Calculated properties

a freestanding (100)-oriented Hf0.5Zr0.5O2 thin film 6 cation layers thick, cut from the ferroelectric orthorhombic Pca2_1 phase (polar axis c, Hf and Zr in alternating planes, 1×2 cell, bare, doped with 2 In for Hf and 1 O vacancy per 51 Å² cell, dopants in the second cation layer at the face with the lower vacuum level before doping) was studied in one-shot HSE06 on r2SCAN+rVV10 orbitals and geometries (remark: not checked against measurements), where its incorporation energy per In dopant from C-type In2O3, with monoclinic HfO2 as by-product equals 0.672 eV per In.
a free-standing (101) film of 6 cation layers cut from tetragonal (P42/nmc) HfO2 (indexed on a 3.6 × 3.6 × 5.2 Å cell, bare, doped with 2 In for Hf and 1 O vacancy per 45 Å² cell, dopants in the middle layers) was studied in PBEsol on r2SCAN+rVV10 geometries (remark: not checked against measurements; the doped film is only metastable; includes a rearrangement of a face), where its incorporation energy per In dopant from C-type In2O3, with monoclinic HfO2 as by-product equals 0.545 eV per In and its absolute difference in vacuum-level step between the doped and undoped films equals 0.23 eV.